Computed values

Calculations on ordered Mg₀.₇₅Cd₀.₂₅O (Pm3̄m) with PBEsol yield a cell parameter a of 4.398 Å, a mass density of 4.867 g/cm³ and a mean NN distance of 2.199 Å.